* ordered CaMgSi0.75Ge0.25 in I4mm: MS0 (remark: doubtful: it includes the strain energy of another functional's geometry) alloy formation enthalpy from the P4/nmm parent compounds CaMgGe and CaMgSi 0.463 meV/atom
* ordered CaMgSi0.25Ge0.75 in I4mm: DFT-HSE06 alloy formation enthalpy from the P4/nmm parent compounds CaMgGe and CaMgSi 0.122 meV/atom